Computed values

According to SevenNet-l3i5 (machine-learned potential), NaLiY2Se4 [No. 8] (remark: without LO-TO splitting) has a highest-frequency Γ mode without LO–TO splitting of 242 cm⁻¹.